| Compound | System | Method | Remark | EA [eV] |
|---|---|---|---|---|
| MoSeS | sheet | LDA | doubtful | 3.83 |
| gallium selenide (GaSe) | two-dimensional (2D) nanosheet | PBEsol | doubtful | 3.90 |
| tin platinum selenide (SnPtSe4) | two-dimensional (2D) nanosheet, +2% biaxial strain in its plane | HSE06@PBE | - | 4.49 |
| MoS2 | sheet, +1.5% biaxial strain in its plane | HSE06 | - | 4.26 |
| bismuth selenide (Bi2Se3) | two-dimensional (2D) nanosheet | PBE | - | 5.12 |
| PtS2Se2Zr | two-dimensional (2D) nanosheet, +0.8% biaxial strain in its plane | PBEsol | doubtful | 5.21 |
| GeO2Sn | two-dimensional (2D) nanosheet, +2.4% uniaxial strain along a shortest lattice vector | WC | - | 2.53 |
| BiMnSbTe4 | two-dimensional (2D) nanosheet | PBE | - | 4.03 |